First-principles data

ordered Sr<sub>0.5</sub>Ca<sub>0.5</sub>SO<sub>4</sub> in R-3, #148 by SevenNet-0 (machine-learned potential) => lowest optical phonon at the zone centre (negative if imaginary) 44.59 cm⁻¹